First-principles data

With r2SCAN, we obtain for the Ti-Ta-Ir compound TiTa<sub>2</sub>Ir<sub>9</sub> in P4/mmm, tetragonal a bulk modulus of 340 GPa.
With r2SCAN, we obtain for ordered CaIn<sub>0.5</sub>Ga<sub>0.5</sub>F<sub>4</sub> in P2/m, monoclinic a bulk modulus of 54 GPa.